Simulation summary

CaBi2Se4 (space group #74) / r2SCAN meta-GGA / formation energy: -0.92 eV/atom
MnCoPd2 (space group #225) / r2SCAN meta-GGA / formation energy: -0.21 eV/atom
Rb2MgAlGe2 (space group #115) / r2SCAN meta-GGA / formation energy: -0.21 eV/atom
In4GeTe4 (space group #217) / r²SCAN+rVV10 / formation energy: -0.36 eV/atom
MgAl2Se2S2 (space group #166) / HSE06+D3 / formation energy: -1.25 eV/atom
Ba4Al6O12Te (space group #217) / r²SCAN+rVV10 / formation energy: -3.26 eV/atom
CsIr2B2 (space group P4/mmm) / r²SCAN+rVV10 / formation energy: 0.19 eV/atom
Sr4Nd4Ga3AlO16 (space group #5) / rev-vdW-DF2 / formation energy: -2.97 eV/atom
Sr3Sn2Se5 (space group #12) / r²SCAN+rVV10 / formation energy: -1.58 eV/atom
AgZn2IrO4 (space group P-3m1) / r2SCAN meta-GGA / formation energy: -1.05 eV/atom
Pr4Ga2O9 (space group #14) / r2SCAN meta-GGA / formation energy: -3.12 eV/atom
Nb5WBi2 (space group #99) / r2SCAN meta-GGA / formation energy: 0.01 eV/atom